Computed values

r2SCAN+rVV10 run on interfacial O-vacancy–NH complex at the a-HfO2/1L-WS2 interface, 1.1 Å into the amorphous HfO2 from interface 1 (remark: one site in one model; a metastable level in HSE06; the passivant doesn't stay bonded at the defect; the same calculation in HSE06 missed its lab check) finished: Fermi level at the +2/+1 charge-state crossover, relative to the monolayer WS2 VBM = 0.98 eV
TASK run on O vacancy with added NH near the HfO2/Si(001) interface, 0.3 Å into the amorphous HfO2 from interface 1, the upper (001) face of Si against HfO2 (remark: one site in one model; one charge is only metastable; the passivant doesn't stay bonded at the defect; the same calculation in HSE06 missed its lab check) finished: (0/-2) charge transition level above the Si VBM = 1.28 eV
r2SCAN+rVV10 run on low-k organosilicate glass (SiCOH) with a 1:3 CH3:Si ratio (Si30C10O55H30 supercell), reaction Si-CH3 + H2S → Si-SH + CH4 of one molecule with one Si-CH3 bond, at one 1.84 Å bond picked for a low product, with the attacked Si bonded to 3 O and 1 C, and the leaving C to 3 H and 1 Si at angles of 110°, 111° and 112° to the bond (remark: this method missed its lab check on reaction energies; the glass is a bond-switching model) finished: Δ_rG at 25 °C and gas partial pressures of 1 bar each, with the by-product released as a gas = -0.57 eV, Δ_rG at 400 °C and gas partial pressures of 1 bar each, with the by-product released as a gas = -0.51 eV, Δ_rG at 900 °C and gas partial pressures of 1 bar each, with the by-product released as a gas = -0.42 eV
LAK on r2SCAN geometries run on amorphous oxide of Ga and Zn in the atomic ratio 1:1, Ga atom (bonded to 4 O; 3.93 Å from the defect) at an O vacancy (charge +2; the missing O was bonded to 2 Ga and 1 Zn; nearest metals Ga at 2.0 Å, Ga at 2.4 Å, Zn at 2.7 Å, Ga at 3.5 Å and Ga at 3.7 Å) (remark: such values missed their lab check; a learned potential made the glass) finished: ⁷¹Ga NMR quadrupolar coupling parameter C_Q = 24.9 MHz
r2SCAN molecular dynamics run on bare Ru(0001) slab, one impact of a neutral 25 eV F atom, incident along the normal, on a line that passes 0.77 Å from Ru at the top and 1.30 Å from Ru 2.0 Å below the top, slab at 0 K (remark: one trajectory, not a mean) finished: final kinetic energy of the remaining atoms after 129 fs = 4.70 eV, potential energy change at the end of the simulation (129 fs) = 5.14 eV, dissipated energy E_diss from damping that mimics the surrounding solid (end of run, 129 fs) = 0.36 eV
optB88-vdW//rev-vdW-DF2 run on CH3N(CH3)CH2CH adsorbed on Co/Si-terminated CoSi2(110) (remark: the same calculation in rev-vdW-DF2 missed its lab check) finished: energy of formation from CH4(g), NH3(g) and H2(g) = 2.57 eV
ωB97M-V//r2SCAN+rVV10 run on NiCl2(10-14) with one added NiCl2 unit, reaction Ni* + 2 Cl* + C2H6(g) → NiCl(C2H5)(g) + HCl(g) at the added Ni atom (originally bonded to 4 Cl), 1.44 nm² cell (remark: r2SCAN+rVV10 missed its lab check on which materials etch; another spin state is close in energy) finished: overall reaction energy per removed atom = 3.36 eV
r2SCAN+rVV10 run on amorphous Nb2O5, one Kr atom, at one cell's bottleneck, in a ring of 6 Nb and 6 O atoms, centred 1.84 Å from the nearest atom of the undisturbed glass, closest contact Kr to O 2.70 Å (remark: not checked against measurements; a learned potential made the glass) finished: permeation activation energy E_P (maximum along the most favorable pathway through the glass, measured from the free gas) = 2.44 eV, bottleneck energy of the easiest diffusion path through the glass, relative to the most stable site = 2.14 eV, ZPE correction to the activation energy of permeation = 0.02 eV
hybrid DFT (HSE06) run on H interstitial in the interfacial region of Al2O3 on In-terminated (001) InAs, 4.5 Å into the amorphous Al2O3 from interface 2, the lower cation-terminated (001) face of InAs against Al2O3, bonded to 1 O at charge +1, bonded to 2 Al at charge -1 (remark: one site in one model; one charge is only metastable; includes a wider rearrangement of the stack; not converged with the cell's size; its depth differs with its charge; this method missed its lab check) finished: ε(+1/-1) − E_VBM, InAs = 1.92 eV, trap depth below the InAs conduction band edge, +1/-1 transition = -1.68 eV, Fermi level above the amorphous Al2O3 VBM at which charge states +1 and -1 have equal formation energy = 3.96 eV, depth of the (+1/-1) defect level below the conduction band edge of amorphous Al2O3 = 1.48 eV
r2SCAN molecular dynamics run on WS2 (monolayer), one impact of a neutral 5 eV H atom, incident along the normal, on a line that passes 0.49 Å from S at the top and 1.42 Å from W 1.6 Å below the top, slab at 0 K, depths below the host's highest atom, negative above it (remark: one trajectory, not a mean) finished: kinetic energy (KE) of the bombarding particle after 0.3 fs = 5.03 eV, kinetic energy (KE) of the bombarding particle after 2.3 fs = 5.04 eV, kinetic energy (KE) of the bombarding particle after 4.3 fs = 5.04 eV, kinetic energy (KE) of the bombarding particle after 6.4 fs = 4.38 eV, kinetic energy (KE) of the bombarding particle after 7.8 fs = 1.43 eV, kinetic energy (KE) of the bombarding particle after 9.2 fs = 4.37 eV
r2SCAN+rVV10 run on hydroxylated α-Al2O3(0001), with 15.3 bridging OH per nm², reaction O-H* + As(NMe2)3 → O-As(NMe2)2* + HNMe2 (first ligand exchange), 1.37 nm² cell (remark: this method missed its lab check on barriers; includes a rearrangement after desorption) finished: maximum rise in energy from any state to a later one on the full reaction and desorption profile = 1.16 eV
DFT (r2SCAN) run on regular Hf atom (as a self-trapping site) near the interface of HfO2/SiO2 on Si0.75Ge0.25(001) strained to Si, 2.8 Å into the amorphous HfO2 from interface 3, the second interface of SiO2 with HfO2, at a site bonded to 5 O, Fermi level at the VBM of Si0.75Ge0.25 (remark: one site in one model; not checked against measurements) finished: formation energy from the neutral site as built, charge 0 = 0.00 eV
r2SCAN+rVV10 run on (0001)-oriented β-Si3N4 with 6.0 NH2 and 6.0 NH surface species per nm², gain peak (mostly the C-C stretch of CH bonded to two C and Ru) in the infrared difference spectrum (after less before, reacting groups only, field normal to the surface, 20 cm-1 line width) of the step N-H* + RuCp2 → N-Ru(C5H5)* + CpH, 1.5 nm² cell (remark: not checked against measurements; the product may have lower forms) finished: per-cell gain in infrared absorption intensity, given as that of one equally tall line = 9.6 km/mol
r2SCAN on HSE06 geometries run on tetragonal rutile SnO2, Ga dopant on a Sn site paired with a Ga dopant on a Sn site, charge -1, spin 1/2, about Cs symmetry, nucleus: Ga with 6 O at 1.94 to 2.17 Å, part of the defect, 2.17 Å from the atom with the most spin (remark: the isotropic part lacks core polarization; in a test radical the isotropic part was over 25% off the all-electron value) finished: ⁶⁹Ga isotropic hyperfine coupling = -38.1 MHz, anisotropic part (A∥ − a_iso)/2 of the ⁶⁹Ga hyperfine interaction = -0.84 MHz
HSE06 on r2SCAN geometries run on amorphous In-Zn oxide (In:Zn = 1:1), O atom (neighbours Zn at 2.04 Å (which has 3 O), In at 2.10 Å (6 O), In at 2.15 Å (5 O); 2.36 Å from the defect) at an O vacancy with one H 2.2 Å away (charge -1; as H on metal; the missing O was bonded to 2 In and 1 Zn; the metals nearest to the vacant site are Zn at 1.7 Å, In at 1.7 Å, In at 1.9 Å, Zn at 3.1 Å and Zn at 3.5 Å) (remark: such values missed their lab check; a learned potential made the glass; it may ionize in a larger cell; metals trap two of the electrons, and in HSE06 such forms are almost never as stable as charge +1) finished: nuclear quadrupole coupling constant C_Q of ¹⁷O = 5.14 MHz, quadrupolar asymmetry parameter η_Q = 0.35
HSE06 on r2SCAN geometries run on amorphous 5:1:6 indium-gallium-zinc oxide, O atom (bonded to 2 In and 2 Zn at 1.97 to 2.22 Å), defect-free, quenched sample 5 (remark: such values missed their lab check; a learned potential made the glass) finished: nuclear quadrupole coupling constant C_Q of ¹⁷O = 3.12 MHz
HSE06 on r2SCAN geometries run on amorphous 4:2:3 indium-gallium-zinc oxide, O atom (bonded to 1 In, 2 Ga and 1 Zn; 2.70 Å from the defect) at an O vacancy with one H 2.2 Å away (charge -1; as H on metal; the missing O was bonded to 1 In, 1 Ga and 2 Zn; the metals nearest to the vacant site are Zn at 1.4 Å, Ga at 1.5 Å, Zn at 2.0 Å, In at 2.4 Å and Zn at 3.4 Å) (remark: such values missed their lab check; a learned potential made the glass; it may ionize in a larger cell; metals trap two of the electrons, and in HSE06 such forms are almost never as stable as charge +1) finished: nuclear quadrupole coupling constant C_Q of ¹⁷O = 4.03 MHz
HSE06-D3(BJ)//r2SCAN+rVV10 run on hydroxylated β-Ga2O3(010) with 5.8 terminal and 5.8 bridging OH per nm², etch step *Ga + *OH + HF(g) + HF(g) → *Ga-F + HF(g) + H2O(g) (HF turning OH into H2O, with a second HF as the proton's relay), 1.37 nm² cell (remark: the saddle covers only a later part of the step) finished: calculated thin-slab band gap including surface states at the transition state = 4.63 eV
rev-vdW-DF2 run on reaction AlCpCl* → Al(Cp)* + Cl* on Al/Ru-terminated RuAl(110) (remark: this method puts whole depositions too far uphill; an adsorbate's ring lies on the surface, and has nearly left its metal) finished: energy change of the surface reaction, each species adsorbed on its own = 0.40 eV
harmonic transition-state theory on rev-vdW-DF2 run on reaction Ni(iPr-dad)2* → Ni(iPr-dad)* + iPr-dad* on Al/Ni-terminated NiAl(110) precovered with 1.8 CH3CH(CH2)CH3 per nm², 1.64 nm² cell, iPr-dad: 1,4-diisopropyl-1,4-diazabutadiene (remark: this method missed its lab check on clean surfaces' barriers; DFT didn't follow the whole path; may be too fast, as any rise to the separated fragments isn't counted) finished: decadic logarithm of the forward rate coefficient in s⁻¹ at 200 °C = 1.4, decadic logarithm of the forward rate coefficient in s⁻¹ at 300 °C = 3.0, decadic logarithm of the forward rate coefficient in s⁻¹ at 400 °C = 4.2
RPBE//r2SCAN+rVV10 run on bare Ta(110), reaction Cl* + SiMe3* → SiMe3Cl (ligand's removal by a reducing agent's fragment; following SiMe3Cl → SiMe3* + Cl*; the grafted Si is bonded to three Ta of the surface), 1.23 nm² cell (remark: not checked against measurements; its electronic state is in doubt) finished: ΔE_r to the adsorbed product state, prior to desorption = 1.46 eV, product desorption energy = -0.32 eV
ωB97X-D3(BJ) run on transition state of the gas-phase silylation Mo((CH3)3CN)2Cl2 + Si2H6 → Mo((CH3)3CN)2(SiH3)Cl + SiH3Cl, singlet path finished: r(Mo–Cl) for the bond being broken = 2.45 Å, Mayer bond order of the breaking Mo–Cl bond = 0.73, Si···Si distance (breaking bond) = 2.66 Å, Mayer bond order of the scissile Si–Si bond = 0.46, length of the forming Mo–Si bond = 2.65 Å, Mayer bond index for the forming Mo-Si bond = 0.55
r2SCAN on HSE06 geometries run on monoclinic ZrO2, Li dopant on a Zr site, charge -2, spin 1/2, about C1 symmetry, nucleus: O with 3 Zr at 2.05 to 2.20 Å, 2.72 Å from the atom with the most spin (remark: this charge is never the stable one) finished: ∫(ρ↑ − ρ↓) dV over the atom's Voronoi cell = 0.054 electrons
DFT (r2SCAN) run on Ta5N6 in P63/mcm, Ca on Ta's site, the lowest of the inequivalent sites (remark: not checked against measurements; the ideal crystal is unstable in this method) finished: dissolution energy of Ca with elemental bulk Ca and Ta as reference states = -0.84 eV
ωB97M-V/SMD//B3LYP-D4 with 12 explicit outer waters run on aqueous deprotonation with ligand loss [Y(C2O4)(H2O)7]⁺ → [Y(C2O4)(OH)(H2O)5] + H2O + H⁺, ligand, in any protonation state: oxalate (remark: this method missed its lab check; the method's mean absolute error on like measurements is 1.6 log units) finished: −log₁₀ K_a (T = 25 °C) = 7.6, ΔG°_rxn(25 °C) = 43.1 kJ mol⁻¹
DFT (r2SCAN) run on HfSiO4 in I41/amd, Ti on Hf's site next to interstitial H, in its lowest form at each charge (remark: not checked against measurements) finished: (+/0) CTL above the VBM = 2.93 eV, ∂(ε(+1/0) − E_VBM)/∂P = 26 meV/GPa, pressure derivative of the (+1/0) level depth below the conduction-band minimum = -2 meV/GPa
optB86b-vdW run on 2L WSSe (SeWS–SWSe, AbA BcB stacking), at +4% biaxial strain, sites lettered from the bottom, anions in capitals (remark: not checked against measurements) finished: valence band edge referenced to the upper vacuum level = -4.612 eV, conduction-band minimum (CBM) measured from the upper-surface vacuum level = -4.194 eV
rev-vdW-DF2//r2SCAN+rVV10 run on monoclinic HfO2(-111) with hydroxyl coverages of 2.3 OH/nm² (terminal) and 2.3 OH/nm² (bridging), reaction O-SiH2(NHtBu)* + H2O → O-SiH2(OH)* + tBuNH2 (co-reactant's ligand exchange; following O-H* + SiH2(NHtBu)2 → O-SiH2(NHtBu)* + tBuNH2; the grafted Si is bonded to two O of the surface), 1.31 nm² cell (remark: not checked against measurements; other bonds change too) finished: reaction energy from separated reactants to separated products = -0.37 eV, reaction energy excluding product desorption (separated reactants to adsorbed products) = -1.05 eV, product desorption energy = 0.68 eV
DFT (r2SCAN) run on amorphous In2O3, In atom (neighbours O at 2.08, 2.11, 2.14 and 2.33 Å; H at 1.81 Å; nearest metal In at 3.28 Å; 1.81 Å from the defect) at an O vacancy holding two H (charge 0; as two H on metals; the missing O was bonded to 4 In; nearest metals In at 2.0 Å, In at 2.2 Å, In at 2.3 Å, In at 2.4 Å and In at 3.3 Å) (remark: such values missed their lab check, which had only other elements; a learned potential made the glass) finished: ¹¹⁵In nuclear quadrupole coupling constant (C_Q) = -267 MHz, quadrupolar asymmetry parameter η_Q = 0.24
RPBE on r2SCAN geometries run on RuSi (ruthenium silicide) in Pm-3m, No. 221, vacancy-mediated migration of In, on Si's site, paired with a vacancy of Si, rich limits set by the pure elements or spontaneous vacancies, ignoring other compounds (remark: the same calculation in r2SCAN missed its lab check; diffusion in real samples may be far faster) finished: Ru-rich activation energy for diffusion via equilibrium vacancies = 1.92 eV, Si-rich activation energy for diffusion via equilibrium vacancies = 2.39 eV
ωB97M-V/C-PCM//B3LYP-D4 run on solution-phase reaction S(O)2(OH)(OOH) + Ge(OH)3(SiH3) → H2SO4 + Ge(OH)3(OSiH3) (solvent: water), undissociated molecules at 1 mol/L in pure water, no explicit solvent (remark: checked against only a few measurements) finished: Gibbs free energy change for the reaction at 25 °C = -469.0 kJ mol⁻¹
DFT (r2SCAN) run on amorphous In-Ga oxide (In:Ga = 2:1), In atom (bonded to 4 O; to 5 O without the defect; 3.03 Å from the defect) at interstitial H (charge -1; as a hydroxyl; nearest metals In at 2.8 Å, In at 2.8 Å, In at 3.0 Å, In at 3.0 Å and In at 3.2 Å) (remark: not checked against measurements; a learned potential made the glass; metals trap two of the electrons, and in HSE06 such forms are almost never as stable as charge +1; includes a lasting rearrangement of the glass; without the cell's charged background, about 0.2 eV higher per unit of positive charge; with the core hole its sign may differ) finished: initial-state In 1s core-level binding energy shift relative to the In average in the defect-free film = 0.17 eV, In 1s BE shift (initial state only, same atom, defective minus pristine) = 0.19 eV